First-principles data

With HSE06 on r²SCAN geometries, we obtain for an O atom (bonded to 3 Ga; 3.15 Å from the defect) at an O vacancy (charge 0; the missing O was bonded to 2 In and 2 Ga; nearest metals Ga at 1.6 Å, In at 2.0 Å, In at 2.2 Å, Ga at 2.2 Å and Zn at 3.5 Å) in a-InGaZnO (In:Ga:Zn = 2:3:1) (remark: such values missed their lab check; a learned potential made the glass) a C_Q(¹⁷O) of 5.51 MHz.

Calculations on a C atom (in C4H10N; bonded to 2 H, N and C; one of 2 alike) of the adsorbed product of the step SiH2(NEt2)2 → SiH2(NEt2)* + NEt2* on bare w-ZnO(10-10) (adsorbate coverage of 0.75 per nm²) with r²SCAN+rVV10 (remark: the product may have lower forms) yield a shortest C-H bond distance of 1.08 Å, a longest C–H bond of 1.10 Å, a carbon–nitrogen bond length of 1.48 Å, a C–C bond length of 1.52 Å and a height relative to the topmost heavy atom of the surface before adsorption of 2.2 Å.

Calculations on the product complex of the gas-phase protolysis Nb(N(CH3)2)5 + N2H4 → Nb(N(CH3)2)4(NH2NH) + HN(CH3)2 (singlet) with r²SCAN-D4//ωB97X-D3(BJ) (remark: not checked against measurements) yield a relative enthalpy ΔH at 298 K (isolated reactants taken as zero) of -47.1 kJ/mol.

With r²SCAN on HSE06 geometries, we obtain for a Ti interstitial defect in zinc-blende gallium arsenide [F-43m] (charge +1, spin 3/2, about Td symmetry, nucleus: Ti with 4 Ga at 2.63 Å and 6 As at 2.85 Å, part of the defect and with the most spin) (remark: not checked against measurements) a ⁴⁷Ti quadrupolar coupling constant of 0.00 MHz.

With PBEsol on r²SCAN geometries, we obtain for the recoil ejection of OH from the surface of initially clean a-HfO2 carrying 0.8 HBr per square nanometre (entire OH fragment knocked perpendicularly away from the surface, initially held by 2 O–Hf bonds with its O atom 1.17 Å lower than the highest atom, lateral cell area 1.19 nm², 0 K) (remark: not checked against measurements; a learned potential made the glass) a frozen-fragment dissociation energy for loss of neutral OH of 6.78 eV.

Calculations on an O atom (bonded to 3 In and 1 Zn; 3.01 Å from the defect) at an O vacancy (charge 0; the missing O was bonded to 3 In; nearest metals In at 1.5 Å, In at 2.3 Å, In at 2.8 Å, In at 3.8 Å and In at 3.9 Å) in a-InGaZnO (In:Ga:Zn = 4:1:1) with HSE06 on r²SCAN geometries (remark: such values missed their lab check; a learned potential made the glass; includes a lasting rearrangement of the glass) yield a C_Q(¹⁷O) of 2.24 MHz.

Calculations on the reaction Ir(cod)(Cp)* → Ir(Cp)* + cod* on Ir(211) precovered with 7.7 O per nm² (1.82 nm² cell, cod: 1,5-cyclooctadiene) with rev-vdW-DF2 (remark: this method missed its lab check on clean surfaces' barriers; the clean surface was searched harder than the layer; it binds differently on the clean surface; the clean surface's value is doubtful) yield a coverage-induced shift of the transition-state energy from its clean-surface value, both relative to the gas phase of -1.06 eV.

With rev-vdW-DF2, we obtain for Si2H6* dissociation to SiH3SiH2* + H* on the Co/Si termination of CoSi(100), Cp-precovered at 1.9 nm⁻² (periodic surface cell of 1.56 square nanometres) (remark: this method missed its lab check on clean surfaces' barriers; it may split as it lands) a barrier height from the adsorbed reactant to the transition state of 0.18 eV.

With LAK on r²SCAN geometries, we obtain for an In atom (with a share of the trapped electrons; neighbours O at 2.10, 2.28 and 2.33 Å; H at 1.86 Å; nearest metal Ga at 2.60 Å; 1.84 Å from the defect) at an O vacancy with one H 2.3 Å away (charge -1; as H on metal; the missing O was bonded to 2 In and 2 Ga; the metals nearest to the vacant site are In at 1.8 Å, Ga at 2.2 Å, In at 2.4 Å, Ga at 2.4 Å and In at 2.8 Å) in a-InGaZnO (In:Ga:Zn = 3:2:1) (remark: such values missed their lab check, which had only other elements; a learned potential made the glass; metals trap two of the electrons, and in HSE06 such forms are almost never as stable as charge +1) a ¹¹⁵In quadrupolar coupling constant C_Q of -391 MHz and an asymmetry parameter of the nuclear quadrupole interaction of 0.40.

Calculations on a freestanding 2.08 nm thick membrane with (0001) surface orientation, made of trigonal Al3Pt2 [P-3m1] (20 atomic layers thick, terminated on each side by Al 0.97 Å above the next Pt plane before relaxation, current in the [11-20] direction at 300 K) with RPBE on rescaled r²SCAN geometries (remark: not checked against measurements) yield a ballistic-limit G/W (chemical potential shift Δμ = -0.2 eV) of 13.9 G₀/nm, a ballistic-limit G/W (chemical potential shift Δμ = -0.1 eV) of 13.2 G₀/nm, a ballistic-limit G/W (chemical potential shift Δμ = +0.1 eV) of 11.7 G₀/nm and a ballistic-limit G/W (chemical potential shift Δμ = +0.2 eV) of 11.0 G₀/nm.

Calculations on the band of the C-C stretch of CH3 bonded to C (mixed with the rock of CH3 bonded to C; N-C stretch of CH3 bonded to N; the higher in wavenumber of 2 such; one mode per cell) at the reacting site after the step (O)2Hf(NEtMe)2* + H2O → (O)2Hf(NEtMe)(OH)* + HNEtMe (earlier: Hf(NEtMe)4 binds at O-H and loses NEtMe as HNEtMe, then the grafted group loses NEtMe as HNEtMe to another O-H) on a-SiO2 terminated by OH at an areal density of 4.1 nm⁻² (slab model with a cell area of 1.5 nm²) with r²SCAN+rVV10 (remark: not checked against measurements; one small patch, and a learned potential made the glass; the product may have lower forms) yield a surface-normal component of the infrared intensity per cell of 68 km/mol.

Calculations on Bi_2/WC(0001)-W (clean surface, W-terminated) (most favorable adsorption geometry found, cluster unreacted with the surface) with r²SCAN+rVV10 (remark: this method missed its lab check) yield an island binding energy per atom with respect to well-separated adatoms (> 0 if bound) of -0.05 eV, a binding energy of one atom to the rest of the adsorbed cluster, relative to an isolated adatom (positive if bound) of -0.09 eV and an E_b/n relative to isolated gas-phase atoms (positive = bound) of 4.14 eV.

Calculations on one Ne atom in amorphous HfAl2O5 network with rev-vdW-DF2 on r²SCAN+rVV10 geometries (remark: not checked against measurements; a learned potential made the glass; in some cells the top is approximate, as no saddle converged, or what the saddle joins is unconfirmed, or the barrier is only a lower bound for its path) yield a median E_a for permeation (highest transition state on the easiest route through the glass vs. the free gas, n = 5 cells) of 2.95 eV and a median diffusion barrier over 5 cells (highest point on the lowest-barrier path through the glass, relative to the lowest-energy site) of 2.24 eV.

Calculations on the aqueous cleavage of the Si-H bond of Si(OSiH3)3-H (a cluster model of silicon's native oxide) by water (helped by ethylenediamine) (3 additional explicit H₂O, etchant at 1 mol L⁻¹, associative reaction path) with PBE0-D3(BJ)/SMD//B3LYP-D4 (remark: this method missed its lab check) yield a first transition-state free energy with respect to infinitely separated reactants (silicon–oxygen bond formation and hydrogen transfer, 25 °C) of 58.8 kJ/mol, a ΔG_IM relative to the sum of the isolated reactants (adduct intermediate, T = 25 °C) of 22.6 kJ/mol and a ΔG(TS2) vs. separated reactants (Si-H breaks, 2 H transfers, 25 °C) of 51.6 kJ/mol.

Calculations on CH2OH on the (100) surface of rhodium with optB88-vdW//rev-vdW-DF2 (remark: the same calculation in rev-vdW-DF2 missed its lab check) yield a formation energy relative to CH4(g), H2O(g) and H2(g) of 0.76 eV.

With HSE06, we obtain for N migration by the vacancy mechanism in C [Fd-3m] (path: the lowest for long-range travel, on C's site, paired with a vacancy of C, charge -1) (remark: a change of spin could lower the barrier; a rival form or path lies close; the same calculation in r2SCAN missed its lab check) a lowest principal value of the elastic dipole difference, saddle point minus orientation-averaged ground state (positive = expansive) of -21.5 eV, an intermediate principal value of the saddle-point elastic dipole tensor relative to the orientation-averaged ground state (positive = expansive) of -10.1 eV and a largest principal value of the saddle-point elastic dipole tensor relative to the orientationally averaged ground-state dipole tensor (positive for lattice expansion) of 33.0 eV.